Computed values

formula; symmetry; system; experiment; method; result
Sc5GeAs2; Pnma; no spin; -; r²SCAN+rVV10; formation energy from the elements -1.13 eV/atom
Ga₅Mn₂Sc; I4/mmm; -; -; r²SCAN; total magnetic moment per atom 0.00 Bohr magnetons per atom
Ir₄ThLu; F4̄3m; -; -; r²SCAN; cell volume per atom 18.2 Å^3/atom
hcp Cu; P63/mmc; (0001) surface; Cu (Fm-3m): mean surface energy 1.78 J/m²; r²SCAN+rVV10; surface energy per unit area 1.87 J m⁻²
ZrCu₃Se₃; P1̄; -; -; HSE; calculated bandgap energy 0.69 eV
AgTaO3; R-3c; interstitial B; -; r²SCAN; "volume occupied by a single inserted B atom 14.8 Å³; total magnetic moment of the cell with one extra B atom relative to the pristine cell 1.29 μB"
Bi₁₆Al₃₁RhSb₁₆; C2; -; -; r²SCAN+rVV10; formation energy from the elements -0.08 eV/atom
InNi₄; I4/m; -; -; r²SCAN; cell volume per atom 12.3 Å^3/atom